Computed values

formula; space group; case; method; CBM energy above the H⁺/H₂ redox level at pH 7 (G₀W₀) [eV]; E(O2/H2O) − E_VBM (G0W0, pH 7) [eV]; G0W0 limiting driving force for water splitting at pH 7 [eV]
zinc-blende gallium arsenide (110); F4̄3m; against: water; band alignment in G0W0 (on r2SCAN's bands); -0.25; 0.46; -0.25